PtPdSi (I-4m2), Ge substituting for Si, 1 in 8 by optB88-vdW → density of electronic states g(E) within roughly 0.4 eV on either side of the Fermi level 0.425 states/eV per atom
MoAs (P63/mmc), W substituting for Mo (site 2 of 2), 1 in 16 by r²SCAN+SOC (remark: doubtful: it includes the strain energy of another functional's geometry) → substitutional energy 0.85 eV